Simulation summary

a perfect crystal of fcc Cu, pulled normal to (321) at 0 K with the lateral lattice held and no shear, in its smallest cell, which allows no slip, tension positive | RPBE | normal stress σ at a strain of 30%: 16.8 GPa | normal stress σ at a strain of 33%: 16.5 GPa | normal stress σ at a strain of 36%: 16.1 GPa